Simulation summary

Within RPBE, Ag at the fcc Cu Σ7 (321)[-111] symmetric tilt GB (1 solute atom per 0.96 nm²) (remark: only its sign in r2SCAN was checked against measurements) is found to have a Rice-Wang ΔW_sep per solute, no solute migration to a better surface site after cleavage (< 0 embrittling) of -0.03 eV.